Computed values

Within rev-vdW-DF2, N_Se in free-standing monolayer 2H-WSe₂ under 4% biaxial tensile strain (remark: a lower bound, as the guest's own compounds aren't counted; not checked against measurements) is found to have a ΔEf, neutral charge state, W-rich, N supplied by N₂ gas of 0.69 eV and a ΔEf, neutral charge state, Se-rich, N supplied by N₂ gas of 1.37 eV.
Within ωB97M-V with measured sublimation enthalpies and rev-vdW-DF2's formation energy of the solid, the reaction 2 Ru(acac)2(CO)2(g) + 9 SiH2Cl2(g) → Ru2Si3(s) + 6 SiCl2(g) + 6 C2H2(g) + 12 CO(g) + 14 H2(g) + 6 HCl(g) (acac: acetylacetonate) (remark: this method missed its lab check) is found to have a change in enthalpy on reaction, ΔH, at 298 K of 33.64 eV.